- interstitial F in amorphous In-Ga-Zn oxide (In:Ga:Zn = 1:3:6), at a site where it rests at charge -1 as a fluoride ion, with F bonded to Zn at 2.07 Å, Ga at 2.17 Å, In at 2.26 Å, Zn at 2.27 Å, Fermi level at the conduction band minimum, against ½F2: DD-PBE0 (remark: a learned potential made the glass; not checked against measurements; one site in one model) formation energy (charge -1) -3.74 eV
- Hf(NH2)Cl adsorbed on Hf/N-terminated HfN(100): optB88-vdW//rev-vdW-DF2 (remark: the same calculation in rev-vdW-DF2 missed its lab check; the program warned about an electronic state) formation energy (against Hf(s), HCl(g), NH3(g) and H2(g)) -3.65 eV
- a-InGaZnO4:O_i, at a site where it rests at charge 0 as a peroxide ion, with O bonded to Ga at 2.04 Å, Zn at 2.16 Å, In at 2.27 Å, and O bonded to Ga at 2.06 Å, Ga at 2.15 Å, In at 2.42 Å, Fermi level at the conduction band minimum, against ½O2: HISS (remark: a learned potential made the glass; not checked against measurements, and a related check on crystals missed; a single hole may be bound too weakly; one site in one model) formation energy (charge -1) 0.01 eV
- atomic H adsorbed on Rh(111) precovered with 6.0 N per nm², 1.01 nm² cell: r²SCAN+rVV10//rev-vdW-DF2 (remark: the same calculation in rev-vdW-DF2 missed its lab check on clean surfaces; the layer rearranges into a lower form than its reference; the slab's lower magnetic state isn't used) formation energy (against H2(g)) -0.42 eV, change in adsorption energy from the clean surface (positive if weaker) 0.22 eV
- SiBr2I on (131)-oriented C54 TiSi2 with a mixed Si/Ti terminating layer (crystal axes chosen so that a < b < c): RPBE//rev-vdW-DF2 (remark: the same calculation in rev-vdW-DF2 missed its lab check; some starts fell apart, so it may be short-lived) formation energy (against HBr(g), SiH4(g), HI(g) and H2(g)) -3.38 eV
- AlH2 adsorbed on the Ru (0001) facet: rev-vdW-DF2 (remark: this method missed its lab check) formation energy (against Al(s) and H2(g)) -1.73 eV
- nitrogen-on-oxygen substitutional defect in amorphous indium-gallium-zinc oxide (In:Ga:Zn molar ratio of 3:1:1), for EF at the conduction band minimum and ½N2 and ½O2 reservoirs, at the oxygen site formerly bound to zinc at 1.91 and 1.94 Å and indium at 2.10 Å: HSE06 (remark: a learned potential made the glass; not checked against measurements, and a related check on crystals missed; one site in one model; may include the glass's own relaxation) formation energy (charge -1) 4.30 eV
- adsorbed NH2 on the Ru/Si-terminated (110) surface of CsCl-type RuSi: r²SCAN+rVV10//rev-vdW-DF2 (remark: the same calculation in rev-vdW-DF2 missed its lab check) formation energy (against NH3(g) and H2(g)) -0.32 eV
- Cl on O's site in amorphous In-Ga-Zn oxide (In:Ga:Zn = 4:2:3), at an O site originally bonded to Ga at 1.89 Å, Ga at 1.92 Å, In at 2.29 Å, In at 2.30 Å, Fermi level at the conduction band minimum, against ½Cl2 and ½O2: HSE06 (remark: a learned potential made the glass; not checked against measurements; one site in one model) formation energy (charge +1) 2.34 eV
- SiH2Cl on Cp-covered NiSi(111) (mixed Ni/Si termination, initially 1.9 Cp ligands per nm²), 1.54 nm² of surface per periodic cell: RPBE//rev-vdW-DF2 (remark: the same calculation in rev-vdW-DF2 missed its lab check on clean surfaces) formation energy (against SiH4(g), HCl(g) and H2(g)) -1.26 eV
- SiClI adsorbed on Si-terminated hexagonal MoSi2(10-11): rev-vdW-DF2 (remark: this method missed its lab check; the surface itself rearranges) formation energy (against HCl(g), SiH4(g), HI(g) and H2(g)) -2.73 eV
- CH2C(O)CHCCHC adsorbed on the Ir (111) facet: r²SCAN+rVV10//rev-vdW-DF2 (remark: the same calculation in rev-vdW-DF2 missed its lab check) formation energy (against CH4(g), H2O(g) and H2(g)) 6.36 eV
- Al(CH3CH(CH2)CH3)(Me-amd) adsorbed on Al/Co-terminated CoAl(110), Me-amd: N,N'-dimethylacetamidinate: RPBE//rev-vdW-DF2 (remark: the same calculation in rev-vdW-DF2 missed its lab check) formation energy (against Al(s), CH4(g), NH3(g) and H2(g)) 7.02 eV
- CHCHCH adsorbed on the Mo (110) facet: r²SCAN+rVV10//rev-vdW-DF2 (remark: the same calculation in rev-vdW-DF2 missed its lab check) formation energy (against CH4(g) and H2(g)) 1.92 eV
- CH3NC adsorbed on the Si-terminated Mo5Si3(110) surface: rev-vdW-DF2 (remark: this method missed its lab check) formation energy (against CH4(g), NH3(g) and H2(g)) 2.41 eV
- hydrogen at an interstitial site near the junction of monoclinic-phase HfO2(001) and amorphous SiO2, 2.3 Å into the monoclinic HfO2 from interface 2, bonded to 1 O at charge +1, bonded to 2 Hf at charge -1, Fermi level at the VBM of monoclinic HfO2, against H2 molecules: HSE06 (remark: one site in one model; its depth differs with its charge; not checked against measurements) formation energy (charge +1) -3.71 eV, formation energy (charge -1) 4.96 eV
- interstitial O in amorphous In-Ga-Zn oxide (In:Ga:Zn = 2:3:1), at a site where it rests at charge 0 as a peroxide ion, with O bonded to Ga at 1.95 Å, In at 2.11 Å, and O bonded to Ga at 2.09 Å, In at 2.17 Å, In at 2.27 Å, Fermi level at the conduction band minimum, against ½O2: HSE06 (relaxed in HSE06) (remark: a learned potential made the glass; not checked against measurements, and a related check on crystals missed; one site in one model) formation energy (charge 0) 0.90 eV, formation energy (charge -2) -1.50 eV
- Al(CH3)Cp adsorbed on Al-terminated Al3Ti(110): RPBE//rev-vdW-DF2 (remark: the same calculation in rev-vdW-DF2 missed its lab check) formation energy (against Al(s), CH4(g) and H2(g)) 6.90 eV
- fluorine incorporated in place of oxygen in an amorphous In-Ga-O network (In-to-Ga ratio of 2 to 1), O site with Ga–O = 1.84 Å and In–O = 2.11, 2.20 Å before defect formation, EF = E_CBM, chemical potentials from ½F2 and ½O2: HSE06 (relaxed in HSE06) (remark: a learned potential made the glass; not checked against measurements; one site in one model) formation energy (charge +1) -0.96 eV, formation energy (charge -1) 0.96 eV
- one added water molecule (whole or as two hydroxyls) in amorphous In-Ga-Zn oxide (In:Ga:Zn = 2:1:1), at a site beside a void where it rests at charge 0 as two hydroxyls, with O bonded to In at 2.14 Å, In at 2.14 Å, and O bonded to Zn at 2.06 Å, In at 2.12 Å, Fermi level at the conduction band minimum, against water vapour: DD-PBE0 (remark: a learned potential made the glass; not checked against measurements, and a related check on crystals missed; without dispersion; one site in one model) formation energy (charge 0) -0.87 eV
- CH3NCC(CH2)O adsorbate on Ni-terminated δ-Ni2Si(100) (lattice axes b < a < c): r²SCAN+rVV10//rev-vdW-DF2 (remark: the same calculation in rev-vdW-DF2 missed its lab check) formation energy (against CH4(g), H2O(g), NH3(g) and H2(g)) 5.18 eV
- BBB adsorbed on Al/Rh-terminated RhAl(110): RPBE//rev-vdW-DF2 (remark: the same calculation in rev-vdW-DF2 missed its lab check) formation energy (against BH3(g) and H2(g)) -1.00 eV
- H interstitial close to the Si(001)/Si4O5N2 interface, 1.3 Å into the Si from interface 1, bonded to 1 Si at charge +1, bonded to 1 Si at charge -1, Fermi level at the VBM of Si, against H2 molecules: HISS (remark: one site in one model; a lower state of another sort isn't counted; not checked against measurements) formation energy (charge 0) 1.09 eV
- Mo(OH)Cl4 adsorbed on Mo/N-terminated β-Mo2N(001): r²SCAN+rVV10//rev-vdW-DF2 (remark: the same calculation in rev-vdW-DF2 missed its lab check; may include the slab's own magnetism) formation energy (against Mo(s), HCl(g), H2O(g) and H2(g)) -8.01 eV